Calculated properties

Q: What does r²SCAN give for Au₁₀In₃ (P6₃/m, No. 176) (remark: metallic, and in good metals electrons carry most of the heat)?
A: The bulk-to-shear modulus ratio is 7.24, the longitudinal speed of sound is 3.11 km/s, the transverse sound velocity is 1.06 km/s, the average sound velocity is 1.21 km/s, the θ_Debye is 136 K and the κL,min is 0.42 W m-1 K-1.

Q: What does r2SCAN+U+rVV10 give for cesium chromium trichloride (C2/c, No. 15)?
A: The Bader volume averaged over Cs sites is 36.6 Å³, the Bader volume averaged over Cr sites is 11.2 Å³ and the Bader volume averaged over Cl sites is 29.7 Å³.

Q: What does r2SCAN+U+rVV10 give for Na2SrMnBr6 (R3)?
A: The convex hull distance ΔE_hull is 48 meV atom⁻¹ and the density ρ is 3.71 g/cm^3.

Q: What does r2SCAN+U give for Cu₂(AsO₄)Cl (P2₁/m, No. 11)?
A: The mean Bader charge on copper atoms is 1.25 e, the mean Bader charge on arsenic atoms is 2.84 e, the mean Bader charge on oxygen atoms is -1.19 e and the mean Bader charge on chlorine atoms is -0.58 e.

Task: estimate the r²SCAN result for Ni₃Zn₂As (R3̄m, No. 166).
Answer: nearest-neighbour Ni–As distance 2.28 Å and Zn–Zn nearest-neighbor distance 2.59 Å

Task: estimate the r²SCAN result for Cu₄AuZn₃ (Pmma, No. 51).
Answer: Bader volume averaged over Cu sites 12.2 Å³, Bader volume averaged over Au sites 18.9 Å³ and Bader volume averaged over Zn sites 12.2 Å³

Q: What does r2SCAN+rVV10 give for C17H12N2O4 (P-1)?
A: The Bader volume averaged over C sites is 9.8 Å³, the Bader volume averaged over H sites is 6.6 Å³, the Bader volume averaged over O sites is 16.1 Å³ and the Bader volume averaged over N sites is 11.9 Å³.

Task: estimate the r2SCAN+rVV10 result for Rb3Hg2Cl7 (I4/mmm).
Answer: calculated lowest direct energy gap with spin–orbit effects 2.17 eV